First-principles data

compound & case & method & remark & binding energy of the Ti 2p3/2 photoemission line (zero at the Fermi level, calibrated using one measured line) [eV] \\
\hline
clean TiN(100) surface & surface Ti atom (bonded to 5 N, and to N of the adsorbate; level with the adsorbate-free surface's top heavy atom; one of 3 alike) beside intact adsorbed Hf(NEtMe)4, at a coverage of 0.56/nm² & PBEsol ΔSCF on r²SCAN+rVV10 geometries & its lab check passed, but had no case like this; its calibration, in a metal, may not carry over & 454.88 \\